{"compound": "NbAl", "space_group": "Cmmm", "method": "r²SCAN", "electron-phonon coupling parameter": 0.297, "300 K electron mean free path [nm]": 12.64}
{"compound": "cubic NbTa2V", "space_group": "#225", "system": "on the lattice of NbVMo2", "method": "PBEsol", "electron-phonon coupling parameter": 1.039, "300 K electron mean free path [nm]": 3.017}
{"compound": "cubic AlCuGaNi", "space_group": "#216", "method": "r²SCAN", "electron-phonon coupling parameter": 0.317, "300 K electron mean free path [nm]": 16.80}
{"compound": "Pt", "space_group": "Fm-3m", "method": "r²SCAN", "electron-phonon coupling parameter": 0.681, "300 K electron mean free path [nm]": 5.095, "lab value": "electron–phonon coupling constant = 0.6 (empirical, from tunnelling, Tc and specific heat)"}
{"compound": "cubic InMgRh2", "space_group": "#225", "system": "on the lattice of MgNi2In", "method": "PBEsol", "electron-phonon coupling parameter": 0.081, "300 K electron mean free path [nm]": 40.30}
{"compound": "cubic CdCuSi", "space_group": "#216", "method": "r²SCAN", "electron-phonon coupling parameter": 0.474, "300 K electron mean free path [nm]": 9.586}
{"compound": "monoclinic Cu3GaY2", "space_group": "#8", "method": "r²SCAN", "electron-phonon coupling parameter": 0.532, "300 K electron mean free path [nm]": 3.966}
{"compound": "cubic AlMo6Si", "space_group": "#200", "method": "r²SCAN", "electron-phonon coupling parameter": 0.430, "300 K electron mean free path [nm]": 6.470}
{"compound": "cubic Mo3W5", "space_group": "#229", "system": "on the lattice of Ta5Mo3", "method": "r²SCAN", "electron-phonon coupling parameter": 0.350, "300 K electron mean free path [nm]": 12.43}
{"compound": "orthorhombic B4GaTi3", "space_group": "#47", "method": "r²SCAN", "electron-phonon coupling parameter": 0.268, "300 K electron mean free path [nm]": 8.466}
{"compound": "TaTiB4", "space_group": "Pmmm", "system": "1 + 1 superlattice", "method": "r²SCAN", "electron-phonon coupling parameter": 0.326, "300 K electron mean free path [nm]": 15.86}
{"compound": "orthorhombic AlSiSrZn2", "space_group": "#44", "method": "r²SCAN", "electron-phonon coupling parameter": 0.295, "300 K electron mean free path [nm]": 14.98}
{"compound": "cubic HfMgZn2", "space_group": "#225", "system": "on the lattice of MgTiZn2", "method": "r²SCAN", "electron-phonon coupling parameter": 0.197, "300 K electron mean free path [nm]": 16.73}
{"compound": "cubic Ir3Ru", "space_group": "#221", "method": "PBEsol", "electron-phonon coupling parameter": 0.428, "300 K electron mean free path [nm]": 8.126}
{"compound": "monoclinic CNbTa", "space_group": "#11", "method": "r²SCAN", "electron-phonon coupling parameter": 0.203, "300 K electron mean free path [nm]": 14.75}
{"compound": "orthorhombic AlNb6Ta", "space_group": "#65", "method": "r²SCAN", "electron-phonon coupling parameter": 1.154, "300 K electron mean free path [nm]": 1.976}
{"compound": "orthorhombic InIr2Y2", "space_group": "#71", "method": "r²SCAN", "electron-phonon coupling parameter": 0.698, "300 K electron mean free path [nm]": 3.613}
{"compound": "trigonal AlGa3N2P2", "space_group": "#156", "system": "+1.5% uniaxial strain along [11-20]", "method": "PBEsol", "remark": "doubtful", "electron-phonon coupling parameter": 0.176, "300 K electron mean free path [nm]": 24.11}
{"compound": "orthorhombic C5Mo2W3", "space_group": "#38", "system": "on the lattice of Ta2W3C5", "method": "PBEsol", "electron-phonon coupling parameter": 0.170, "300 K electron mean free path [nm]": 19.95}
{"compound": "orthorhombic HfMo3Nb2", "space_group": "#38", "system": "on the lattice of TiNb2Mo3", "method": "r²SCAN", "electron-phonon coupling parameter": 0.577, "300 K electron mean free path [nm]": 6.290}
{"compound": "cubic Cu2GaTi", "space_group": "#225", "method": "PBEsol", "electron-phonon coupling parameter": 0.323, "300 K electron mean free path [nm]": 6.088}
{"compound": "cubic Pd7Sr", "space_group": "#225", "system": "on the lattice of CaPd7", "method": "r²SCAN", "electron-phonon coupling parameter": 0.280, "300 K electron mean free path [nm]": 6.743}
{"compound": "YIn", "space_group": "Pm-3m", "system": "on the lattice of YAg", "method": "r²SCAN", "electron-phonon coupling parameter": 0.169, "300 K electron mean free path [nm]": 11.68}
{"compound": "orthorhombic InPt3", "space_group": "#65", "method": "r²SCAN", "electron-phonon coupling parameter": 0.238, "300 K electron mean free path [nm]": 11.09}